Computed values

| formula | symmetry | case | method | result |
|---|---|---|---|---|
| Na2Mo4O13 | P-1 | (100) surface | DFT (r2SCAN) | surface energy 0.22 J/m² |
| Ti8Ge16O47Se(1 0 0) | P1 | - | DFT (r2SCAN) | surface energy 0.59 J/m² |
| Ru2O5 | P42/mnm | - | r2SCAN, with faces that a learned potential relaxed and DFT didn't | formation energy of a 5 nm particle, from slabs that a learned potential relaxed and DFT didn't -0.850 eV per atom |
| Mg10Ni5Sc4O21 | C2/m | - | hybrid DFT (HSE06) | volume 10.0 Å³ per atom |